According to Stillinger-Weber (force field), rhombohedral Hg3S2Te (space group No. 160) has a lowest optical phonon at the zone centre (negative if imaginary) of 37.23 cm⁻¹.

According to GGA-PBEsol, rhombohedral CdPbPAs (space group No. 160) has a calculated band gap of 0.00 eV.